Be6ZnS2Se5 (R3m) by PET-OMAD-S (machine-learned potential) => K0 77 GPa